At the DFT-PBEsol level, CrB3 (No. 166) shows a formation energy of -0.3 eV per atom.

At the WC level, Li3NbSe3Te (No. 160) shows an average volume per atom of 32 Å³ per atom.

According to SevenNet-0 (machine-learned potential), CuAlSSe (Cc) has a Hill shear modulus of 25.64 GPa, an E_VRH of 68.36 GPa, a maximum zone-centre vibrational frequency of the computational cell of 388.0 cm^-1, an isotropic Poisson ratio (VRH) of 0.333, a longitudinal wave velocity of the polycrystalline aggregate of 4.995 km s⁻¹ and a transverse sound velocity v_t of the polycrystalline aggregate of 2.498 km s⁻¹.

At the vdW-DF-cx level, Cr2CP2 (C2/m) (on the lattice of V2CP2) shows an average DOS within approximately ±0.2 eV of the Fermi level of 0.854 states/eV per atom.

At the hybrid DFT (HSE06) level, potassium hexafluorotantalate(V) (No. 166) shows a theoretical energy band gap of 8.2 eV.

At the hybrid DFT (HSE06) level, Ta2BeCo3 (No. 166) (in the unit cell of Ta2BeNb3) (remark: without LO-TO splitting) shows a highest optical phonon frequency at Γ of 367 cm^-1.

According to DFT (r2SCAN), SnSiO4 (No. 82) (+4.5% (001) biaxial strain) has a theoretical smallest direct gap of 4.106 eV.

According to PET-OMat-S (machine-learned potential), HfPd5Zn (No. 123) has a lowest zone-centre optic mode frequency (negative when imaginary) of 94.39 cm^-1.

At the DFT-PBEsol level, ScNbC2 (R-3m) (on the lattice of TiNbC2) shows a bulk resistivity × MFP, basal plane of 27.25 10⁻¹⁶ Ω m² and an out-of-plane (c-axis) ρλ product of 22.61 10⁻¹⁶ Ω m².

According to DFT (r2SCAN), W3Fe5 (No. 123) (pressurized to 1.5 GPa) has a lattice parameter along the a axis of 2.986 Å, a length of lattice vector c of 11.68 Å, a calculated density of 13.25 g/cm3, an average nearest-neighbour interatomic distance of 2.543 Å, a smallest first-neighbour distance of tungsten of 2.584 Å and a longest center-to-vertex distance in the W coordination polyhedron of 3.039 Å.

At the OFR2 level, In2GaNSb2 (No. 156) shows an average DOS within approximately ±0.2 eV of the Fermi level of 0.202 states/eV per atom.

According to PET-OMat-S (machine-learned potential), Ti2ZrRh (P4/mmm) has a lowest zone-centre optic mode frequency (negative when imaginary) of 119.5 cm^-1.

At the DFT (LDA) level, Zr5TiSn2 (No. 139) (+3% shear, axes [001] and [110]) shows an average DOS within approximately ±0.2 eV of the Fermi level of 1.191 states/eV per atom, a strain energy per atom of 4.119 meV per atom and a shearing stress of 2.142 GPa.

At the DFT (r2SCAN) level, InGaN2 (No. 122) (-1% (001) biaxial strain) shows a strain perpendicular to the (001) plane of 1.272 %.

At the GFN1-xTB (tight binding) level, Al2Ga2As3Sb (No. 38) shows a maximum zone-centre vibrational frequency of the computational cell of 350.1 cm^-1.

According to DFT (LDA), Ca2Cu3Si (No. 166) (in the unit cell of Ca2Ir3Si) has an average DOS within approximately ±0.2 eV of the Fermi level of 0.392 states/eV per atom.

At the HSE12s level, Nb2PdSi2 (No. 71) (uniaxial [100] strain of -1.5%) shows an average DOS within approximately ±0.2 eV of the Fermi level of 0.239 states/eV per atom, a strain energy per atom of 2.822 meV per atom and a uniaxial stress (tension positive) of -3.861 GPa.

As measured, Mo2N (phase not stated) has a density of 9.46 g/cm³. According to DFT-PBEsol, dimolybdenum nitride (No. 194) has a lattice parameter along the a axis of 2.843 Å, a length of lattice vector c of 10.12 Å, a calculated density of 9.660 g/cm3 and an average nearest-neighbour interatomic distance of 2.151 Å.

At the rVV10 level, ScBrI2 (No. 12) (pressurized to 3 GPa) shows a lowest zone-centre optic mode frequency (negative when imaginary) of 46.82 cm^-1.

At the SOGGA level, NbNiGe (No. 129) shows an average DOS within approximately ±0.2 eV of the Fermi level of 0.827 states/eV per atom.

According to hybrid DFT (HSE06), CaAuF5 (P-1) (-1% biaxial strain in the (001) plane) has a theoretical energy band gap of 4.6 eV.

According to DFT (r2SCAN), Pt3RhCu2Al6 (No. 107) (+1% (001) biaxial strain) has a lowest zone-centre optic mode frequency (negative when imaginary) of 43.60 cm^-1.

According to hybrid DFT (HSE06), InGa3P3Sb (No. 156) has a theoretical smallest direct gap of 0.362 eV and a harmonic mean of the directional hole effective masses of 0.193 m_0.

At the r²SCAN+SOC level, AlHf4N4 (I4/m) (at 8 GPa) shows a theoretical energy band gap of 0.0 eV.

According to DFT-PBEsol, V2Ru2PtAu3 (No. 69) has a magnetic moment per atom of 0.2 μB per atom.

At the DD-r²SCANH level, lithium tetraselenophosphate (No. 215) shows a theoretical smallest direct gap of 4.500 eV.

At the r²SCAN+rVV10 level, Mg2AuCu (No. 123) shows an average volume per atom of 16 Å³ per atom.

At the DFT-PBEsol level, BeCdZn2S4 (No. 121) shows a C13 of 63.05 GPa, a C33 of 99.45 GPa, a C44 of 46.82 GPa, an isotropic Poisson ratio (VRH) of 0.307, a longitudinal wave velocity of the polycrystalline aggregate of 5.451 km s⁻¹ and a transverse sound velocity v_t of the polycrystalline aggregate of 2.877 km s⁻¹.

At the DFT-PBEsol level, ZrTe (P-6m2) (+2.4% biaxial strain in the (10-10) plane) (remark: without LO-TO splitting) shows a highest optical phonon frequency at Γ of 198 cm^-1.

At the DFT-PBEsol level, K2NbO3F (No. 107) shows an average volume per atom of 15 Å³ per atom.

At the MACE-MPA-0 (machine-learned potential) level, Al5Ge3 (No. 1) (in the unit cell of Si5Ge3) (remark: without LO-TO splitting) shows a highest optical phonon frequency at Γ of 225 cm^-1.

At the DFT (r2SCAN) level, CSi3 (No. 63) shows an average volume per atom of 15 Å³ per atom.